Computed values

[rev-vdW-DF2] MgSn5 (P-62m), (10-10) surface plane, 9.8 Å thick film (remark: doubtful: it includes the strain energy of another functional's geometry): surface energy = 0.46 J/m2
[B1WC] MgAl6HfN8 (C2/m), Ga substituting for Al (site 1 of 3), 1 in 12: theoretical widest gap near the Fermi level = 2.470 eV, theoretical gap between filled and empty levels = 2.470 eV
[HSE06] NbIr (P4/mmm), Y substituting for Ir, 1 in 16: density of states within about 0.4 eV of the Fermi level = 0.583 states/eV per atom
[HSE06] ordered In0.5Ga0.5P (Cm): shortest distance between two atoms = 2.362 Å